PET-MAD-S 1.6+D3(BJ) (machine-learned potential) predicts that CaAgTeCl (R-3m, No. 166) has a shear modulus (VRH average) of 15.19 GPa, a modulus of elasticity (Hill average) of 41.15 GPa, a C11 of 69.90 GPa, a C12 of 40.20 GPa, a C13 of 37.26 GPa and a C33 of 57.75 GPa.

PET-OMat-S (machine-learned potential) predicts that Co5Al4Si (P4/mmm, No. 123) has a shear modulus (VRH average) of 87.15 GPa, a modulus of elasticity (Hill average) of 225.4 GPa, a C11 of 254.6 GPa, a C12 of 146.9 GPa, a C13 of 150.6 GPa and a C33 of 229.6 GPa.

PET-OMAD-S (machine-learned potential) gives monoclinic ZnWO4 a shear modulus (VRH average) of 49.97 GPa, a modulus of elasticity (Hill average) of 135.2 GPa, a ν_H of 0.353, an aggregate compressional wave velocity V_P of 5.268 km/s, a polycrystalline transverse sound velocity of 2.511 km/s and a Debye temperature (elastic) of 378.8 K.

PET-MAD-S 1.6 (machine-learned potential) predicts that ZrMoSn2S8 (C2/m, No. 12) has a shear modulus (VRH average) of 25.13 GPa, a modulus of elasticity (Hill average) of 62.07 GPa, a ν_H of 0.235, an aggregate compressional wave velocity V_P of 4.236 km/s, a polycrystalline transverse sound velocity of 2.493 km/s and a Debye temperature (elastic) of 287.9 K.

PET-OMAD-S (machine-learned potential) predicts that Zr4TaC3N2 (R-3m) has a shear modulus (VRH average) of 153.8 GPa, a modulus of elasticity (Hill average) of 381.1 GPa, a C11 of 436.5 GPa, a C12 of 132.2 GPa, a C13 of 160.0 GPa and a C33 of 409.6 GPa.

EAM (force field) gives WNi3 (Pm-3n, No. 223) a shear modulus (VRH average) of 28.24 GPa, a modulus of elasticity (Hill average) of 80.65 GPa, a C11 of 348.5 GPa, a C12 of 106.2 GPa, a C44 of 3.58 GPa and a ν_H of 0.428.

PET-OMAD-S (machine-learned potential) predicts that Mg5RhCu (P4/mmm, No. 123) (lattice fixed to that of Mg5RhAg) has a shear modulus (VRH average) of 23.13 GPa, a modulus of elasticity (Hill average) of 59.78 GPa, a C11 of 87.75 GPa, a C12 of 19.51 GPa, a C13 of 40.89 GPa and a C33 of 55.86 GPa.

PET-OMat-S (machine-learned potential) predicts that PdZn2Al (P6_3/mmc, No. 194) has a shear modulus (VRH average) of 43.46 GPa, a modulus of elasticity (Hill average) of 114.5 GPa, a C11 of 189.7 GPa, a C12 of 86.44 GPa, a C13 of 54.82 GPa and a C33 of 173.1 GPa.

MACE-MPA-0 (machine-learned potential) predicts that NiAu2 (C2/m, No. 12) has a shear modulus (VRH average) of 34.29 GPa, a modulus of elasticity (Hill average) of 95.30 GPa, a ν_H of 0.390, an aggregate compressional wave velocity V_P of 3.449 km/s, a polycrystalline transverse sound velocity of 1.466 km/s and a Debye temperature (elastic) of 197.0 K.

PBEsol gives CaTiSeO6 (P312, No. 149) (lattice fixed to that of CaGeSeO6) a shear modulus (VRH average) of 53.01 GPa, a modulus of elasticity (Hill average) of 140.2 GPa, a C11 of 272.9 GPa, a C12 of 148.8 GPa and a C13 of 73.11 GPa.

PET-OMat-S (machine-learned potential) predicts that ordered Hg0.5Mg0.5Se0.5Te0.5 (Pmn2_1, No. 31) has a shear modulus (VRH average) of 13.91 GPa, a modulus of elasticity (Hill average) of 37.13 GPa, a ν_H of 0.335, an aggregate compressional wave velocity V_P of 3.150 km/s, a polycrystalline transverse sound velocity of 1.570 km/s and a Debye temperature (elastic) of 165.6 K.

PET-OMat-S (machine-learned potential) predicts that NiRh2Ge3 (P-3m1, No. 164) has a shear modulus (VRH average) of 5.81 GPa, a modulus of elasticity (Hill average) of 17.18 GPa, a C11 of 183.5 GPa, a C12 of 150.2 GPa, a C13 of 137.7 GPa and a C33 of 124.5 GPa.

PET-OMat-S (machine-learned potential) gives MgSc2Se4 (P-42m) a shear modulus (VRH average) of 9.00 GPa, a modulus of elasticity (Hill average) of 24.09 GPa, a C11 of 33.18 GPa, a C12 of 22.92 GPa, a C13 of 20.20 GPa and a C33 of 30.90 GPa.

PET-OMAD-S (machine-learned potential) predicts that Cu2CdSnS3Se (Cm, No. 8) (Cm ordering, 50% unlike pairs) has a shear modulus (VRH average) of 17.94 GPa, a modulus of elasticity (Hill average) of 49.17 GPa, a largest normal-mode wavenumber at the simulation cell's Brillouin-zone center of 327.4 cm^-1, an energy measured from that of the Cm ordering with an unlike-pair fraction of 67% of 68.93 meV per atom, a ν_H of 0.370 and an aggregate compressional wave velocity V_P of 4.128 km/s.

PBEsol gives InGa5Sb3As3 (Pmm2, No. 25) a shear modulus (VRH average) of 31.44 GPa, a modulus of elasticity (Hill average) of 79.42 GPa, a ν_H of 0.263, an empirically predicted hardness H_V of 4.747 GPa, an aggregate compressional wave velocity V_P of 4.212 km/s and a polycrystalline transverse sound velocity of 2.388 km/s.

r2SCAN gives TiPdSi (Pnma, No. 62) a shear modulus (VRH average) of 94.31 GPa, a modulus of elasticity (Hill average) of 240.5 GPa, a ν_H of 0.275, an aggregate compressional wave velocity V_P of 6.653 km/s, a polycrystalline transverse sound velocity of 3.705 km/s and a Debye temperature (elastic) of 501.5 K.